- germanium, (001) facet, slab thickness 9.9 Å, H-passivated: optB88-vdW electron affinity (EA) 3.84 eV
- Y2TaNbO8 (C2), Ba substituting for Y (site 2 of 2), 1 in 4: r²SCAN (remark: doubtful: it includes the strain energy of another functional's geometry) substitutional energy 5.89 eV
- ordered PbS0.8Te0.2 (I4/m), (110) facet, slab thickness = 13.4 Å: GGA-PBE ionization potential (IP) 4.28 eV
- GeSb2SeTe3, Pb atom occupying a Sb lattice site (PbSb) (site 2 of 2) in a sheet, in-plane ε_xx = ε_yy = +1%, 1/8 substitution: GGA-PBEsol (remark: doubtful) work function 4.87 eV